Computed values

When orthorhombic SnZnSrSe4 (I222, orthorhombic) is calculated with DFT-r2SCAN, the total magnetic moment per atom is 0.00 μ_B/atom.
We ran DFT-r2SCAN on TiTa2C2 (P-3m1) and found that its total magnetic moment per atom is 0.00 μ_B/atom.
We ran DFT-r2SCAN on Sm3Ga5HfO14 (P3) (remark: 4f moments left out) and found that its total magnetic moment per atom is 0.00 μ_B/atom.
We ran DFT-r2SCAN on orthorhombic Ga3Cu4Ta6 (Pnma, orthorhombic) and found that its total magnetic moment per atom is 0.00 μ_B/atom.
We ran r2SCAN+rVV10 on cubic Zr3Th (Pm-3m, cubic) and found that its total magnetic moment per atom is 0.00 μ_B/atom.
We ran r2SCAN+rVV10 on tetragonal CaCsAs (P4/nmm, tetragonal) and found that its total magnetic moment per atom is 0.00 μ_B/atom.
When triclinic Li2Si6O13 (P-1, triclinic) is calculated with r2SCAN+rVV10, the total magnetic moment per atom is 0.00 μ_B/atom.
When tetragonal Ti8Nd8O19Se9 (P4/mmm, tetragonal) is calculated with DFT-r2SCAN (remark: 4f moments left out), the total magnetic moment per atom is 0.00 μ_B/atom.
When tetragonal Na5NTe (P4/mmm, tetragonal) is calculated with DFT-r2SCAN, the total magnetic moment per atom is 0.00 μ_B/atom.
We ran DFT-r2SCAN on tetragonal Th2SiAs (P4/mmm, tetragonal) and found that its total magnetic moment per atom is 0.00 μ_B/atom.
We ran DFT-r2SCAN on Zr4C2S3 (R3m) and found that its total magnetic moment per atom is 0.00 μ_B/atom.
When tetragonal In2Nb2TiLi (P4/mmm, tetragonal) is calculated with DFT-r2SCAN, the total magnetic moment per atom is 0.00 μ_B/atom.
When trigonal rubidium hexafluorogermanate is calculated with DFT-HSE06, the total magnetic moment per atom is 0.00 μ_B/atom.
When tetragonal Hg2Pt (P4/mmm, tetragonal) is calculated with DFT-r2SCAN, the total magnetic moment per atom is 0.00 μ_B/atom.
When LaOS (C2/m) is calculated with DFT-r2SCAN, the total magnetic moment per atom is 0.00 μ_B/atom.
When cubic Zn3MgO4 (Pm-3m, cubic) is calculated with DFT-r2SCAN, the total magnetic moment per atom is 0.00 μ_B/atom.
We ran DFT-r2SCAN on NbNi3 (Pmmn) and found that its total magnetic moment per atom is 0.00 μ_B/atom.
We ran DFT-r2SCAN on orthorhombic Zn2LiBO4 (Pmn21, orthorhombic) and found that its total magnetic moment per atom is 0.00 μ_B/atom.
When Ba13Sn8Si6As22 (I-42m) is calculated with r2SCAN+rVV10, the total magnetic moment per atom is 0.00 μ_B/atom.
We ran DFT-r2SCAN on cubic indium monobromide (Fm-3m, cubic) and found that its total magnetic moment per atom is 0.00 μ_B/atom.
When trigonal V2ZrK2O8 (P-3, trigonal) is calculated with DFT-r2SCAN, the total magnetic moment per atom is 0.00 μ_B/atom.
When trigonal ZnGeTe2 (P3m1, trigonal) is calculated with r2SCAN+rVV10, the total magnetic moment per atom is 0.00 μ_B/atom.
We ran rev-vdW-DF2 on monoclinic ScLiBr4 (P2/c, monoclinic) and found that its total magnetic moment per atom is 0.00 μ_B/atom.
We ran r2SCAN+rVV10 on YIr2Si2 (I4/mmm) and found that its total magnetic moment per atom is 0.00 μ_B/atom.